Calculated properties

## tetragonal Ni3Pt3Fe2 in P4mm
LDA (VWN) results
magnetic moment per atom: 1.10 μ_B/atom

## tetragonal Ga2InN3 in I-4m2, +2% biaxial strain in (001), no Poisson relaxation
CHGNet 0.3.0 (machine-learned potential) results
lowest ω_opt(Γ) (< 0 if imaginary): 86.62 1/cm

## ZrHfS2Se2, nanosheet, both in-plane lattice constants changed by -2%
HSE03 results
ionization potential: 6.00 eV

## α-AgSbS2 in C2/c
DFT-PBE results
computed min. direct gap: 1.487 eV
experimental value: band gap = 1.7 eV (miargyrite)

## AlCl3, sheet, +2% biaxial strain in its plane
DFT-PBEsol results
ionization potential: 7.97 eV

## orthorhombic Co3La2 in Cmce, biaxially strained by +2% in the (001) plane
DFT (LDA) results
computed bandgap energy: 0.00 eV

## monoclinic Ti2CaS4 in P2/m
DFT-PBEsol results
average volume per atom: 19.2 Å³/atom

## Pb2RuSnO6 in P4/mmm
DFT-PBE results
magnetic moment per atom: 0.15 μ_B/atom

## monoclinic V2NbHfSe8 in P2/m
DFT (LDA) results
theoretical density: 6.963 g/cm³
average distance from each atom to its closest neighbor: 2.465 Å
lattice parameter a: 6.372 Å
unit cell dimension b: 3.397 Å
lattice constant c: 11.07 Å
conventional unit cell angle β: 90.15 deg

## Sn2SSe, sheet
DFT-r2SCAN results
lowest ω_opt(Γ) (< 0 if imaginary): -87.84 1/cm

## cubic perovskite TiBaO3, sheared by +1.12% between the [001] and [110] axes
DFT-PBE results
average distance from each atom to its closest neighbor: 2.172 Å
shortest Ti–X distance (X in the first shell): 2.008 Å
longest Ti bond length in the first coordination shell: 2.008 Å

## trigonal ordered W0.5Mo0.5Al5 in P312
BLYP results
computed bandgap energy: 0.00 eV

## hexagonal ZnGa in P-6m2
PET-OMAD-S (machine-learned potential) results
remark: doubtful: it relaxed to a cell whose proportions differ from the given one's by over 8%
lowest ω_opt(Γ) (< 0 if imaginary): 43.03 1/cm

## monoclinic ordered AlAs0.75Sb0.25 in Cm
DFT-PBEsol results
bulk modulus: 66 GPa

## rhombohedral Ga4PAs2Sb in R3m, biaxially strained by +3% in the (0001) plane
PET-OMAD-S (machine-learned potential) results
average volume per atom: 24.4 Å³/atom

## rhombohedral Ge2Si3C3Sn2 in R3m, biaxially strained by -1% in the (0001) plane
DFT-PBEsol results
lattice parameter a: 3.554 Å
lattice constant c: 44.87 Å
theoretical density: 5.105 g/cm³
average distance from each atom to its closest neighbor: 2.091 Å
shortest Sn–X distance (X in the first shell): 2.177 Å
longest Sn bond length in the first coordination shell: 2.182 Å